Calculated properties

intermetallic Ru$_2$IrZn$_6$Pd$_3$ (space group Cmmm) by r²SCAN -> average nearest-neighbor distance around Ru (CN = 8) 2.591 angstrom